Simulation summary

Formula	Space group	Functional	Result
MgNbRuIn	F-43m	r2SCAN	mean Bader charge (Mg) 1.56 e; mean Bader charge (Nb) 0.55 e; mean Bader charge (Ru) -1.68 e; mean Bader charge (In) -0.43 e
tantalum tetratelluride	P4/ncc	r²SCAN+rVV10	mean Bader charge (Ta) 1.29 e; mean Bader charge (Te) -0.32 e
Mg8PdGa2	C2/m	r2SCAN	mean Bader charge (Mg) 1.41 e; mean Bader charge (Pd) -4.51 e; mean Bader charge (Ga) -3.37 e
HfZrTiNiPd₃As₄	Pm	r2SCAN	mean Bader charge (Hf) 1.79 e; mean Bader charge (Zr) 1.64 e; mean Bader charge (Ti) 1.44 e; mean Bader charge (Ni) -0.16 e; mean Bader charge (Pd) -0.48 e; mean Bader charge (As) -0.82 e
Ca₃CuGa₃Sn₂	P6̄2m	r2SCAN	mean Bader charge (Ca) 1.34 e; mean Bader charge (Cu) -0.60 e; mean Bader charge (Ga) -0.33 e; mean Bader charge (Sn) -1.22 e
BaPdCl₆	C2/c	r²SCAN+rVV10	mean Bader charge (Ba) 1.63 e; mean Bader charge (Pd) 1.03 e; mean Bader charge (Cl) -0.44 e
Y₂NiIn₃	Pmm2	r2SCAN	mean Bader charge (Y) 1.59 e; mean Bader charge (Ni) -0.91 e; mean Bader charge (In) -0.76 e
BaPdF₄	I4/mcm	r2SCAN	mean Bader charge (Ba) 1.75 e; mean Bader charge (Pd) 1.13 e; mean Bader charge (F) -0.72 e
Ir₃Te₄Se₂	C2/m	r2SCAN	mean Bader charge (Ir) -0.19 e; mean Bader charge (Te) 0.21 e; mean Bader charge (Se) -0.14 e
calcium thiogallate	Cccm	r2SCAN	mean Bader charge (Ca) 1.59 e; mean Bader charge (Ga) 1.32 e; mean Bader charge (S) -1.06 e
Ca2LaAl9	R-3m	r2SCAN	mean Bader charge (Ca) 1.27 e; mean Bader charge (La) 1.23 e; mean Bader charge (Al) -0.42 e
Sr₂Ag₄Zn₅	Fmmm	r2SCAN	mean Bader charge (Sr) 1.38 e; mean Bader charge (Ag) -0.61 e; mean Bader charge (Zn) -0.07 e
Ba₃CrN₄	Pbca	r2SCAN	mean Bader charge (Ba) 1.41 e; mean Bader charge (Cr) 1.75 e; mean Bader charge (N) -1.49 e
Sm-type dysprosium	-	r2SCAN	mean Bader charge (Dy) 0.00 e
CuMgInTe₃	Cm	r²SCAN+rVV10	mean Bader charge (Cu) 0.23 e; mean Bader charge (Mg) 1.59 e; mean Bader charge (In) 0.81 e; mean Bader charge (Te) -0.88 e
RbAuI₂	R3̄m	r²SCAN+rVV10	mean Bader charge (Rb) 0.84 e; mean Bader charge (Au) -0.01 e; mean Bader charge (I) -0.41 e
In₂RhS₄	Imma	r2SCAN	mean Bader charge (In) 1.28 e; mean Bader charge (Rh) 0.58 e; mean Bader charge (S) -0.78 e
strontium aluminum tantalate	P4/mmm	r2SCAN	mean Bader charge (Sr) 1.61 e; mean Bader charge (Al) 2.59 e; mean Bader charge (Ta) 3.02 e; mean Bader charge (O) -1.47 e
BaCeCuTeS₂	Cmcm	r²SCAN+rVV10	mean Bader charge (Ba) 1.46 e; mean Bader charge (Ce) 1.80 e; mean Bader charge (Cu) 0.28 e; mean Bader charge (Te) -1.04 e; mean Bader charge (S) -1.25 e
Sc₃Pt₂Ga	P4/mmm	r2SCAN	mean Bader charge (Sc) 1.60 e; mean Bader charge (Pt) -1.81 e; mean Bader charge (Ga) -1.17 e
RbTlZn₂Cl₈	P1̄	r²SCAN+rVV10	mean Bader charge (Rb) 0.88 e; mean Bader charge (Tl) 1.38 e; mean Bader charge (Zn) 1.18 e; mean Bader charge (Cl) -0.58 e
Hf₂PtN	Cmcm	r2SCAN	mean Bader charge (Hf) 1.75 e; mean Bader charge (Pt) -1.50 e; mean Bader charge (N) -2.00 e
Ca₂NiCoO₆	I4/m	r²SCAN+U	mean Bader charge (Ca) 1.62 e; mean Bader charge (Ni) 1.51 e; mean Bader charge (Co) 1.78 e; mean Bader charge (O) -1.09 e
C₁₅H₁₅ClF₃NO₃S	P1̄	r²SCAN+rVV10	mean Bader charge (C) 0.37 e; mean Bader charge (H) 0.09 e; mean Bader charge (O) -1.20 e; mean Bader charge (N) -1.33 e; mean Bader charge (S) 0.32 e; mean Bader charge (Cl) -0.23 e
Mg3Zn2	P42/mnm	r2SCAN	mean Bader charge (Mg) 1.37 e; mean Bader charge (Zn) -2.06 e
Pt₃Ag₂Au	P3̄m1	r2SCAN	mean Bader charge (Pt) -0.18 e; mean Bader charge (Ag) 0.23 e; mean Bader charge (Au) 0.06 e
Sr₂GaTeSe₅	Cmc2₁	r²SCAN+rVV10	mean Bader charge (Sr) 1.53 e; mean Bader charge (Ga) 1.00 e; mean Bader charge (Te) 0.66 e; mean Bader charge (Se) -0.94 e
monoclinic indium tantalate	-	r2SCAN	mean Bader charge (In) 2.05 e; mean Bader charge (Ta) 3.03 e; mean Bader charge (O) -1.27 e
Ba₃Ta₂Se₉	P2₁/c	r²SCAN+rVV10	mean Bader charge (Ba) 1.50 e; mean Bader charge (Ta) 1.88 e; mean Bader charge (Se) -0.92 e
ScZrPdPt	F4̄3m	r2SCAN	mean Bader charge (Sc) 1.64 e; mean Bader charge (Zr) 1.68 e; mean Bader charge (Pd) -1.32 e; mean Bader charge (Pt) -1.99 e
Cu₃Ag	Cmmm	r2SCAN	mean Bader charge (Cu) 0.04 e; mean Bader charge (Ag) -0.12 e
ZrNi₄Si₂	P4₂/mnm	r2SCAN	mean Bader charge (Zr) 1.68 e; mean Bader charge (Ni) -0.39 e; mean Bader charge (Si) -0.07 e